At the SevenNet-0 (machine-learned potential) level, trigonal Al<sub>3</sub>Y<sub>9</sub>SO<sub>2</sub> (No. 164) shows a V/N of 23 Å^3/atom. According to PET-OMat-S (machine-learned potential), tetragonal CuIrMg<sub>4</sub> (No. 123) has an elastic stiffness c44 of 59.95 GPa, a Poisson's ratio ν<sub>H</sub> in the Hill approximation of 0.247, a polycrystalline longitudinal sound velocity of 4.564 km/s, a speed of sound (shear waves, polycrystal) of 2.644 km/s and an elastic Debye temperature θ<sub>D</sub> of 338.1 K.